compound & symmetry & system & functional & result \\
\hline
tetragonal CrPt5As & P4/mmm & - & PBEsol+DMFT & largest paramagnetic-state d-shell local moment at long times 3.601 μB; largest instantaneous d-electron local moment 3.821 μB \\
Co2NiCu3Sn2 & Pm & -1% uniaxial strain along [001] & PBEsol+DMFT & largest paramagnetic-state d-shell local moment at long times 0.596 μB; largest instantaneous d-electron local moment 1.486 μB; mass enhancement factor 1.726 \\
trigonal PbNi2Cl6 & P-31m & - & PBEsol+DMFT & largest paramagnetic-state d-shell local moment at long times 1.875 μB; largest instantaneous d-electron local moment 1.909 μB \\
tetragonal Mn6C2O & P-421m & - & PBEsol+DMFT & largest paramagnetic-state d-shell local moment at long times 3.599 μB; largest instantaneous d-electron local moment 3.766 μB \\
orthorhombic VNiSi & Pnma & -1.2% uniaxial strain along [001] & PBEsol+DMFT & largest paramagnetic-state d-shell local moment at long times 0.361 μB; largest instantaneous d-electron local moment 1.928 μB; mass enhancement factor 1.371 \\
cubic IrRhZnGa & F-43m & - & PBEsol+DMFT & largest paramagnetic-state d-shell local moment at long times 0.026 μB; largest instantaneous d-electron local moment 1.126 μB; mass enhancement factor 1.050 \\
CrCo5Cu2 & I4/mmm & - & PBEsol+DMFT & largest paramagnetic-state d-shell local moment at long times 0.763 μB; largest instantaneous d-electron local moment 2.283 μB; mass enhancement factor 2.226 \\
FeRh4AuGa2 & P4/mmm & +1.5% biaxial strain in the (001) plane & PBEsol+DMFT & largest paramagnetic-state d-shell local moment at long times 2.917 μB; largest instantaneous d-electron local moment 3.064 μB \\